Computed values

compound  symmetry  system  method  remark  result
amorphous SiO2 with 4.1 OH/nm²  -  band of the rock of CH3 bonded to Si (mixed with the symmetric Si-O stretch of O bonded to two Si; the 2nd highest in wavenumber of 3 such; 2 modes per cell) at the reacting site after the step O-H* + O-SiMe2(NMe2)* → (O)2SiMe2* + HNMe2 (earlier: SiMe2(NMe2)2 binds at O-H and loses NMe2 as HNMe2), 1.5 nm² per periodic cell  r²SCAN+rVV10  such values missed their lab check in r2SCAN+rVV10; one small patch, and a learned potential made the glass; the product may have lower forms  intensity-weighted band center in the harmonic approximation 764 cm-1; harmonic frequency with H replaced by D 650 cm-1
diamond cubic Si  Fd-3m  Au on Si's site next to C on Si's site, charge 0, Cs but nearly C3v symmetry, local vibrational mode: the highest of 2  HSE06 at r²SCAN's lattice  -  ω_harm (64-site cell, 1 k-point) 673 cm-1
GaN(10-10), with one OH on each top Ga and one H on each top N  -  band of the bend of NH bonded to three Ga (the higher in wavenumber of 2 such; 10 modes per cell), 1.0 nm² cell  r²SCAN+rVV10  -  intensity-weighted band center in the harmonic approximation 976 cm-1; harmonic frequency with H replaced by D 751 cm-1
hydroxylated (-111) face of monoclinic-phase HfO2 with singly coordinated OH at 2.3 nm⁻² and bridging OH at 2.3 nm⁻²  -  gain peak (mostly the antisymmetric C-H stretch of CH3 bonded to N) in the infrared difference spectrum (after less before, reacting groups only, field normal to the surface, 20 cm-1 line width) of the step O-H* + SiMe2(NMe2)2 → O-SiMe2(NMe2)* + HNMe2, 1.3 nm² per periodic cell  r²SCAN+rVV10  such values missed their lab check in r2SCAN+rVV10; the product may have lower forms  harmonic vibrational frequency 3049 cm-1
gaseous In(SH)⁺  -  doublet, cation of: (sulfanyl)indium  ωB97X-D3(BJ)  -  harmonic vibrational wavenumber (mode 1 of 3, in increasing order) 254 cm-1; harmonic vibrational wavenumber (mode 2 of 3, in increasing order) 609 cm-1; harmonic vibrational wavenumber (mode 3 of 3, in increasing order) 2704 cm-1
gaseous PHBr2⁻  -  doublet, anion of: dibromophosphine  ωB97X-D3(BJ)  -  harmonic vibrational wavenumber (mode 1 of 6, in increasing order) 30 cm-1; harmonic vibrational wavenumber (mode 2 of 6, in increasing order) 162 cm-1; harmonic vibrational wavenumber (mode 3 of 6, in increasing order) 184 cm-1; harmonic vibrational wavenumber (mode 4 of 6, in increasing order) 185 cm-1; harmonic vibrational wavenumber (mode 5 of 6, in increasing order) 929 cm-1; harmonic vibrational wavenumber (mode 6 of 6, in increasing order) 2494 cm-1
4H-SiC  -  hydrogen interstitial defect paired with an oxygen interstitial defect, 4H polytype, charge -1, Cs symmetry, local vibrational mode: the 3rd highest of 4  r2SCAN  the structure may be metastable in r2SCAN  harmonic frequency 1352 cm-1; wavenumber ν̃ in the harmonic approximation for ²H on the defect's H site 1006 cm-1
molybdenite (MoS2)  No. 194  nitrogen dopant on a sulfur site, 2H polytype, at the measured lattice, charge 0, C3v symmetry, local vibrational mode: the 3rd highest of 3, mostly of atoms other than the defect's N, in a phonon gap  HSE06  its lab check passed, but had no case like this  harmonic frequency 251 cm-1
α-Al2O3  R-3c  C on O's site next to interstitial H, charge 0, C1 symmetry, local vibrational mode: the 2nd highest of 2, a bend or wag of H across its bond to C  PBEsol at r²SCAN's lattice  -  harmonic frequency 1134 cm-1
β-Si3N4  P63/m  O on N's site next to Si on N's site, charge -2, C1 symmetry, local vibrational mode: the only one, in a phonon gap  PBEsol at r²SCAN's lattice  its lab check passed, but had no case like this; may lie within the host's longitudinal optical band  harmonic frequency 731 cm-1
2H-WS2  P63/mmc  interstitial H next to interstitial H, 2H polytype, at the measured lattice, charge 0, C2h symmetry, local vibrational mode: the 2nd highest of 5, mainly a rattling of the whole H2 molecule  r2SCAN  -  harmonic frequency 728 cm-1; harmonic wavenumber with deuterium substituted for both of the defect's hydrogen atoms 536 cm-1
clean Ru(0001)  -  band of the rock of CH3 bonded to C (mixed with the twist of CH2 bonded to C and S; the higher in wavenumber of 2 such; one mode per cell) at the reacting site after the step EtSH → SEt* + H* (EtSH dissociates at a bond to H), 1.0 nm² per periodic cell  rev-vdW-DF2  such values missed their lab check in r2SCAN+rVV10; the product may have lower forms  harmonic vibrational frequency 1205 cm-1
monoclinic ZrO2  P21/c  Cl on O's site next to interstitial H, charge 0, at a 3-fold site of O, C1 symmetry, local vibrational mode: the 2nd highest of 3  r2SCAN  -  harmonic frequency 1114 cm-1; ω_harm (72-site cell, 1 k-point) 1124 cm-1
rock-salt MgO  -  boron dopant on a magnesium site paired with a hydrogen interstitial defect, charge 0, C3v symmetry, local vibrational mode: the 2nd highest of 4, a bend or wag of H across its bond to B, 2-fold degenerate  r2SCAN  -  harmonic frequency 1217 cm-1; wavenumber ν̃ in the harmonic approximation for ²H on the defect's H site 896 cm-1
AlN(10-10) with 1 ML NH2 atop surface Al and 1 ML H atop surface N (one per site)  -  band of the scissor of NH2 bonded to Al (4 modes per cell) at the reacting site after the step N-H* + HfCl4 → N-HfCl3* + HCl, 0.9 nm² per periodic cell  rev-vdW-DF2  the product may have lower forms  intensity-weighted band center in the harmonic approximation 1541 cm-1